Simulation summary

Formula & Space group & System & Method & Remark & Result \\
\hline
Cd1 Hg1 Mg2 Se4 & P31m, no. 157 & - & MS0 & - & hole eff. mass (directional harmonic avg.) 0.315 m_0 \\
Mo1 Ta7 & P4/mmm, no. 123 & +2% biaxial strain in the (001) plane, other dimensions held & r²SCAN & - & mean nearest-neighbour distance 2.872 Å; minimum first-shell distance around Ta 2.861 Å; distance from tantalum to the furthest atom in its first coordination sphere 3.370 Å \\
Au1 I4 Li3 & Amm2, no. 38 & on the lattice of Li3AgI4 & PBEsol & - & hole eff. mass (directional harmonic avg.) 0.637 m_0 \\
Cu1 Ge1 Zn2 & P6$_{3}$/mmc, no. 194 & - & MACE-MPA-0 (machine-learned potential) & - & elastic tensor component C$_{44}$ 8.92 GPa; Poisson's ratio (Voigt–Reuss–Hill average) 0.447 \\
N2 Nb1 O6 Sr4 Ta1 & Amm2, no. 38 & - & r²SCAN & doubtful & hole eff. mass (directional harmonic avg.) 0.550 m_0 \\
Co2 Ir6 Ni1 & Fmmm, no. 69 & - & PBEsol & - & volume 13 Å³ per atom \\
Ag2GeSTe2 & Cmc21 & -0.8% uniaxial strain along [100] & r²SCAN & - & median energy of optical excitations 2.872 eV; strain energy per atom 0.198 meV per atom; uniaxial stress σ (positive in tension) -0.266 GPa \\
Ga1 S8 Sn4 & F$\bar{4}$3m, no. 216 & - & HSE06 & - & volume 24 Å³ per atom \\